First-principles data

rhombohedral Cl2 Cu1 Rb1 (R-3m) by r2SCAN+rVV10 → average Bader volume per Rb atom 28.7 Å³, average Bader volume per Cu atom 25.0 Å³, average Bader volume per Cl atom 36.3 Å³
La(CN2)F (Cmcm) by r2SCAN → average Bader volume per La atom 18.0 Å³, average Bader volume per C atom 5.5 Å³, average Bader volume per N atom 14.6 Å³, average Bader volume per F atom 13.6 Å³
NaLi2Tl3Br6 (C2/m) by r2SCAN+rVV10 → average Bader volume per Na atom 9.5 Å³, average Bader volume per Li atom 4.2 Å³, average Bader volume per Tl atom 31.0 Å³, average Bader volume per Br atom 38.0 Å³
Na4PoS (I41/amd) by r2SCAN+rVV10 → average Bader volume per Na atom 10.9 Å³, average Bader volume per Po atom 71.9 Å³, average Bader volume per S atom 51.7 Å³
tetragonal Cs2 Hg1 O2 (I4/mmm) by r2SCAN+rVV10 → average Bader volume per Cs atom 35.2 Å³, average Bader volume per Hg atom 32.2 Å³, average Bader volume per O atom 17.2 Å³
BaMgGe (P4/nmm) by r2SCAN → average Bader volume per Ba atom 31.3 Å³, average Bader volume per Mg atom 7.8 Å³, average Bader volume per Ge atom 47.2 Å³
rhombohedral F6 Ge1 Hg1 (R-3) by r2SCAN → average Bader volume per Hg atom 18.0 Å³, average Bader volume per Ge atom 5.4 Å³, average Bader volume per F atom 13.9 Å³
rhombohedral Al1 V8 W3 (R3m) by r2SCAN → average Bader volume per V atom 11.8 Å³, average Bader volume per W atom 20.5 Å³, average Bader volume per Al atom 12.3 Å³
orthorhombic Rh2 Sr1 Zn5 (Immm) by r2SCAN → average Bader volume per Sr atom 19.8 Å³, average Bader volume per Rh atom 22.2 Å³, average Bader volume per Zn atom 16.9 Å³
orthorhombic B4 Mn1 Sm1 (Pbam) by r2SCAN → average Bader volume per Sm atom 14.8 Å³, average Bader volume per Mn atom 9.9 Å³, average Bader volume per B atom 9.1 Å³
FrGeH3 (Pmn21) by r2SCAN+rVV10 → average Bader volume per Fr atom 42.4 Å³, average Bader volume per Ge atom 25.1 Å³, average Bader volume per H atom 10.7 Å³
tetragonal As1 Ba1 Ga1 Ir2 (I4mm) by r2SCAN → average Bader volume per Ba atom 25.7 Å³, average Bader volume per Ir atom 21.6 Å³, average Bader volume per Ga atom 17.7 Å³, average Bader volume per As atom 19.8 Å³
orthorhombic Sn1 Ti2 (Pnma) by r2SCAN → average Bader volume per Ti atom 13.9 Å³, average Bader volume per Sn atom 27.5 Å³
orthorhombic As1 Ba1 Cu1 S3 (Pbam) by r2SCAN → average Bader volume per Ba atom 26.2 Å³, average Bader volume per Cu atom 14.3 Å³, average Bader volume per As atom 24.1 Å³, average Bader volume per S atom 27.8 Å³
C12H12BiBr3N2 (P-1) by r2SCAN+rVV10 → average Bader volume per N atom 15.2 Å³, average Bader volume per H atom 6.4 Å³, average Bader volume per C atom 10.6 Å³, average Bader volume per Bi atom 21.6 Å³, average Bader volume per Br atom 40.2 Å³
monoclinic Cr1 Ni2 Se6 (C2/m) by r2SCAN+rVV10 → average Bader volume per Ni atom 10.2 Å³, average Bader volume per Cr atom 10.2 Å³, average Bader volume per Se atom 24.7 Å³
Sc7Ni3 (P63mc) by r2SCAN → average Bader volume per Sc atom 15.5 Å³, average Bader volume per Ni atom 30.2 Å³
trigonal Pt2 Sc3 Zn1 (P-3m1) by r2SCAN → average Bader volume per Sc atom 10.7 Å³, average Bader volume per Pt atom 28.6 Å³, average Bader volume per Zn atom 18.5 Å³
ZrCoP (P63/mmc) by r2SCAN → average Bader volume per Zr atom 13.2 Å³, average Bader volume per Co atom 13.5 Å³, average Bader volume per P atom 17.2 Å³
monoclinic Bi1 N3 O9 (P2₁/c) by r2SCAN+rVV10 → average Bader volume per Bi atom 16.3 Å³, average Bader volume per N atom 5.8 Å³, average Bader volume per O atom 14.6 Å³
MgRh4Zn3 (R-3m) by r2SCAN → average Bader volume per Mg atom 4.9 Å³, average Bader volume per Rh atom 17.8 Å³, average Bader volume per Zn atom 10.9 Å³
rhombohedral K3 Np1 Pm3 S8 (R-3m) by r2SCAN+rVV10 → average Bader volume per K atom 21.5 Å³, average Bader volume per Pm atom 18.6 Å³, average Bader volume per Np atom 19.2 Å³, average Bader volume per S atom 34.7 Å³
Sr2CaZn (P4/mmm) by r2SCAN → average Bader volume per Sr atom 26.9 Å³, average Bader volume per Ca atom 57.0 Å³, average Bader volume per Zn atom 44.9 Å³
monoclinic Cr1 Ru2 (C2/m) by r2SCAN → average Bader volume per Cr atom 10.2 Å³, average Bader volume per Ru atom 14.9 Å³
tetragonal B2 Co5 In1 Sc2 (P4/mbm) by r2SCAN → average Bader volume per Sc atom 9.8 Å³, average Bader volume per Co atom 12.9 Å³, average Bader volume per In atom 16.8 Å³, average Bader volume per B atom 8.5 Å³
orthorhombic Ag9 Au4 Zn11 (Cmmm) by r2SCAN → average Bader volume per Ag atom 17.8 Å³, average Bader volume per Au atom 20.1 Å³, average Bader volume per Zn atom 12.9 Å³
tetragonal In1 Se4 Y8 (I4/m) by r2SCAN+rVV10 → average Bader volume per Y atom 23.3 Å³, average Bader volume per In atom 46.7 Å³, average Bader volume per Se atom 30.0 Å³
Li4MgPt2Zn (P-4m2) by r2SCAN → average Bader volume per Li atom 3.4 Å³, average Bader volume per Mg atom 7.1 Å³, average Bader volume per Pt atom 38.8 Å³, average Bader volume per Zn atom 16.5 Å³
tetragonal Al5 La4 Sr1 (P4/mmm) by r2SCAN → average Bader volume per Sr atom 21.1 Å³, average Bader volume per La atom 25.6 Å³, average Bader volume per Al atom 32.0 Å³
Cs3PaSe3 (C2/m) by r2SCAN+rVV10 → average Bader volume per Cs atom 41.6 Å³, average Bader volume per Pa atom 27.1 Å³, average Bader volume per Se atom 47.5 Å³
MnAgAuGa (P-4m2) by r2SCAN → average Bader volume per Mn atom 11.7 Å³, average Bader volume per Ag atom 17.6 Å³, average Bader volume per Au atom 21.9 Å³, average Bader volume per Ga atom 14.2 Å³
monoclinic Ge1 O3 Rb2 (P2₁/c) by r2SCAN → average Bader volume per Rb atom 26.8 Å³, average Bader volume per Ge atom 8.5 Å³, average Bader volume per O atom 18.7 Å³